| formula | space group | case | theory | work function [eV] |
|---|---|---|---|---|
| Ti₅O₂ (titanium oxide) | No. 15 | (001) surface, 5.4 Å film | r2SCAN+rVV10 | 3.20 |